With MACE-MPA-0 (machine-learned potential), we obtain for ZnCoC4N4Se4 in I-4 a C44 of 6.59 GPa, a Voigt-Reuss-Hill Poisson ratio ν_VRH of 0.225, a longitudinal wave velocity of the polycrystalline aggregate of 2.002 km/s, a shear sound speed (polycrystalline) of 1.193 km/s and a Debye temperature from elastic wave velocities of 137.4 K.